- Fe<sub>3</sub>Pt in Fm-3m, (1 0 0)-oriented surface, FePt termination above 2 Fe: r2SCAN work function 4.39 eV
- Sr6GaN5 in P63/mcm, (0001) surface, ending in half a plane of Sr over GaN3: r2SCAN (remark: The ionisation energy lies outside the usual range, so it may be wrong) work function 1.44 eV
- GeSi<sub>64</sub> in P-43m, (1 0 0)-oriented surface, Si (out of 8 Si) termination above 8 Si, 8 Si and 8 Si: r2SCAN work function 4.82 eV
- ZrTa2C3 in Immm, (010) surface, ending in ZrTa2C3 over ZrTa2C3: r2SCAN work function 3.32 eV
- MnCoRhGa in F-43m, (1 1 1)-oriented surface, Co termination above Ga: r2SCAN work function 3.84 eV
- Ca<sub>2</sub>Mn<sub>3</sub>CuGe<sub>4</sub> in P-4m2, (0 0 1)-oriented surface, Ge termination above 2 Mn: r2SCAN work function 5.07 eV
- VCoP in Pnma, (0 0 1)-oriented surface, V termination above P: r2SCAN work function 4.09 eV
- Y<sub>5</sub>Al<sub>2</sub>Sb in I4/mcm, (0 0 1)-oriented surface, 2 Y termination above YAl<sub>2</sub>: r2SCAN work function 3.04 eV
- Ag<sub>3</sub>AuF<sub>12</sub> in P-1, (1 -1 0)-oriented surface, F termination above F and F: r2SCAN work function 8.57 eV
- ψ-Au<sub>3</sub>In<sub>2</sub>, (10-10)-oriented surface, Au termination above AuIn: r2SCAN work function 4.62 eV
- CrB-type SrGe, (1 1 0)-oriented surface, Sr termination above Ge: r2SCAN work function 2.14 eV
- YCr<sub>2</sub>Al<sub>20</sub> in Fd-3m, (1 0 0)-oriented surface, 2 Al termination above YAl<sub>4</sub>: r2SCAN work function 4.09 eV